Simulation summary

Within r²SCAN, tetragonal (P42/nmc) Hf0.5Zr0.5O2 with Y on 3.12% of the cation sites and P on 3.12% of the cation sites (stress-free, one quasi-random Hf15Zr15YPO64 cell) (remark: the same calculation in r2SCAN+rVV10 missed its lab check) is found to have an energy relative to the polar o-phase (Pca2_1) of -21.2 meV per formula unit.